DFT results

Ru diffusion along the coincident-site Rh(111)/Si₃N₄(0001) heterointerface (β-Si₃N₄), periodic interface cell with 25:3 surface cells, 30° between the lattices, Si₃N₄ strain 2% × 2% by RPBE (remark: the same calculation in r2SCAN missed its lab check; an idealized interface) => energy of the substitutional Ru above the most stable state of Ru there 0.00 eV, energy of the pair of substitutional Ru and a vacancy on Rh sites above the most stable state of Ru there 0.71 eV, energy of the Ru interstitial or interstitialcy above the most stable state of Ru there 1.42 eV